Calculated properties

## Hf3TiRe2Ni2 (P-4m2)
r²SCAN results
largest atomic moment: 0.44 μB
magnetisation: 0.10 T
size of the spin polarisation at Fermi level: 10 %
lead of parallel spins over the best other order: 5 meV per magnetic atom

## Cs3AgPt2Te4 (C2/m)
r²SCAN results
net magnetic moment: 0.0 μB/atom

## B2 La1 O6 Sc1 (R-3c, #167)
r²SCAN results
calculated band gap: 5.3 eV

## Be1 C1 O3 (C222_1, #20)
r²SCAN0 results
net magnetic moment: 0.0 μB/atom

## C1 Ca2 Mn2 N4 (R-3m, #166)
r²SCAN+rVV10 results
largest atomic moment: 3.45 μB
magnetisation: 0.00 T
lead of parallel spins over the best other order: -690 meV per magnetic atom

## Cu2 Po4 Si1 Zn1 (I-4, #82)
HSEsol results
calculated least direct gap: 0.18 eV
density: 7.57 g/cm³
energy above competing phases: 85 meV/atom

## Ba1 S4 Sr1 (P2/c, #13)
r²SCAN+rVV10 results
volume: 27 Å³/atom

## Ca1 I3 Tl1 (R3c, #161)
HSEsol results
formation energy: -1.3 eV/atom